First-principles data

According to DFT-r2SCAN, an In atom (bonded to 5 O; 3.53 Å from the defect) at an O vacancy (charge 0; the missing O was bonded to 2 In and 2 Zn; nearest metals In at 1.4 Å, Zn at 2.0 Å, Zn at 2.0 Å, Zn at 3.3 Å and Ga at 3.3 Å) in amorphous InGaZnO<sub>4</sub> generated with a cooling rate of 270 K/ps (remark: not checked against measurements; a learned potential made the glass; the structure isn't a minimum in HSE06; includes a lasting rearrangement of the glass; with the core hole its sign may differ) has an initial-state In 1s binding-energy shift (relative to its element's mean in the defect-free film) of 0.39 eV and an initial-state In 1s binding-energy shift (relative to the same atom without the defect) of 0.10 eV.

According to DFT-r2SCAN, an In atom (bonded to 5 O; 3.93 Å from the defect) at an O vacancy (charge +2; the missing O was bonded to 2 In and 1 Ga; nearest metals Ga at 1.9 Å, In at 2.2 Å, In at 2.2 Å, In at 3.4 Å and In at 3.8 Å) in amorphous In-Ga-Zn-O (In:Ga:Zn = 3:1:1) (remark: not checked against measurements; a learned potential made the glass; includes a lasting rearrangement of the glass; without the cell's charged background, about 0.2 eV higher per unit of positive charge; with the core hole its sign may differ) has an initial-state In 1s binding-energy shift (relative to its element's mean in the defect-free film) of 0.39 eV and an initial-state In 1s binding-energy shift (relative to the same atom without the defect) of 0.22 eV.

According to DFT-r2SCAN, an In atom (bonded to 6 O; 3.84 Å from the defect) at an O vacancy holding one H (charge -1; as H on metal; the missing O was bonded to 1 In, 1 Ga and 1 Zn; nearest metals Zn at 1.9 Å, In at 2.2 Å, Ga at 2.4 Å, Ga at 3.0 Å and Ga at 3.4 Å) in amorphous In-Ga-Zn oxide (In:Ga:Zn = 2:1:1) (remark: not checked against measurements; a learned potential made the glass; metals trap two of the electrons, and in HSE06 such forms are almost never as stable as charge +1; includes a lasting rearrangement of the glass; without the cell's charged background, about 0.2 eV higher per unit of positive charge; with the core hole its sign may differ) has an initial-state In 1s binding-energy shift (relative to its element's mean in the defect-free film) of -0.16 eV and an initial-state In 1s binding-energy shift (relative to the same atom without the defect) of -0.35 eV.

At the DFT-r2SCAN level, an In atom (with a share of the trapped electrons; neighbours O at 2.09, 2.11, 2.11 and 2.13 Å; nearest metal In at 2.83 Å; 2.08 Å from the defect) at an O vacancy holding one H (charge -1; as H on metal; the missing O was bonded to 2 In and 1 Ga; nearest metals In at 1.8 Å, In at 2.1 Å, Ga at 2.1 Å, In at 3.7 Å and Ga at 3.7 Å) in amorphous In-Ga mixed oxide with a molar In-to-Ga ratio of 1:1 (remark: not checked against measurements; a learned potential made the glass; metals trap two of the electrons, and in HSE06 such forms are almost never as stable as charge +1; without the cell's charged background, about 0.2 eV higher per unit of positive charge; with the core hole its sign may differ) shows an initial-state In 1s binding-energy shift (relative to its element's mean in the defect-free film) of 0.12 eV and an initial-state In 1s binding-energy shift (relative to the same atom without the defect) of 0.13 eV.

At the DFT-r2SCAN level, an In atom (with a share of the trapped electrons; neighbours O at 2.09, 2.14, 2.14 and 2.28 Å; nearest metal In at 3.08 Å; 1.81 Å from the defect) at an O vacancy holding one H (charge -1; as H on metal; the missing O was bonded to 3 In; nearest metals In at 1.8 Å, In at 1.9 Å, In at 2.2 Å, In at 3.5 Å and In at 3.5 Å) in glassy In<sub>2</sub>O<sub>3</sub> (remark: not checked against measurements; a learned potential made the glass; it may ionize in a larger cell; metals trap two of the electrons, and in HSE06 such forms are almost never as stable as charge +1; without the cell's charged background, about 0.2 eV higher per unit of positive charge; with the core hole its sign may differ) shows an initial-state In 1s binding-energy shift (relative to its element's mean in the defect-free film) of 0.43 eV and an initial-state In 1s binding-energy shift (relative to the same atom without the defect) of 0.77 eV.

At the DFT-r2SCAN level, an In atom (neighbours O at 2.13, 2.19, 2.20, 2.24 and 2.26 Å; H at 1.89 Å; nearest metal Ga at 3.23 Å; 1.89 Å from the defect) at an O vacancy holding two H (charge +2; as one H on metal and a hydroxyl; the missing O was bonded to 2 In, 1 Ga and 1 Zn; nearest metals In at 2.1 Å, Zn at 2.2 Å, In at 2.2 Å, Ga at 2.4 Å and Ga at 3.7 Å) in amorphous In-Ga-Zn-O (In:Ga:Zn = 10:1:1) (remark: not checked against measurements; a learned potential made the glass; without the cell's charged background, about 0.2 eV higher per unit of positive charge; with the core hole its sign may differ) shows an initial-state In 1s binding-energy shift (relative to its element's mean in the defect-free film) of 0.41 eV and an initial-state In 1s binding-energy shift (relative to the same atom without the defect) of 0.23 eV.

According to DFT-r2SCAN, an In atom (neighbours O at 2.09, 2.18, 2.24, 2.26 and 2.33 Å; H at 1.87 Å; nearest metal In at 3.06 Å; 1.87 Å from the defect) at an O vacancy holding two H (charge 0; as two H on metals; the missing O was bonded to 3 In; nearest metals In at 2.0 Å, In at 2.4 Å, In at 2.5 Å, In at 2.6 Å and In at 3.1 Å) in amorphous In-Ga-Zn oxide (In:Ga:Zn = 5:1:6) (remark: not checked against measurements; a learned potential made the glass; includes a lasting rearrangement of the glass; with the core hole its sign may differ) has an initial-state In 1s binding-energy shift (relative to its element's mean in the defect-free film) of 0.25 eV and an initial-state In 1s binding-energy shift (relative to the same atom without the defect) of 0.30 eV.

According to DFT-r2SCAN, an In atom (bonded to 5 O; to 6 O without the defect; 2.82 Å from the defect) at interstitial H (charge +1; as a hydroxyl; nearest metals Ga at 2.5 Å, Ga at 2.6 Å, Ga at 2.6 Å, In at 2.8 Å and In at 2.9 Å) in amorphous In-Ga oxide (In:Ga = 2:1) (remark: not checked against measurements; a learned potential made the glass; without the cell's charged background, about 0.2 eV higher per unit of positive charge; with the core hole its sign may differ) has an initial-state In 1s binding-energy shift (relative to its element's mean in the defect-free film) of -0.04 eV and an initial-state In 1s binding-energy shift (relative to the same atom without the defect) of 0.09 eV.